{"formula": "Al₂AsP", "sg": "Pmc2₁", "case": "(010) facet, thickness t = 13.6 Å", "xc": "DFT-PBE", "remark": "doubtful: it includes the strain energy of another functional's geometry", "surface energy [J m⁻²]": 0.7}